First-principles data

NaVO3 [C2/m] / r2SCAN / enthalpy of formation: -2.46 eV per atom [lab value: NaVO3 (monoclinic, C2/c): formation enthalpy = -1147 kJ/mol (298 K)]
cubic VNa6I8 [Fm-3m, cubic] / r2SCAN+rVV10 / enthalpy of formation: -1.33 eV per atom
plumboselite (Pb3O2(SeO3)) [Cmc21] / PBE / crystallographic density Dx: 7.20 g/cm³ / cohesive energy: 4.08 eV per atom [lab value: density = 7.952 g/cm³ (plumboselite, orthorhombic, X-ray density)]
triclinic IrNi2Hf3H3 [P-1, triclinic] / r2SCAN / net spin moment: 0.00 μ_B/atom